DFT results

Within PBEsol on rescaled r2SCAN geometries, argon hopping between interstitial positions in molybdenum mononitride (MoN) (space group Pnma, No. 62) (at the energy minimum Ar displaces one N atom and sits on its lattice site) (remark: not checked against measurements; the small cell strains the interstitial, raising its energy; the barrier along one axis is at rougher settings; one hop wasn't confirmed by a DFT saddle, so a barrier may be higher) is found to have an E_m along [010] (no ZPE) of 2.61 eV and an energy barrier for [010] diffusion with zero-point vibrational energy from r2SCAN of 2.61 eV.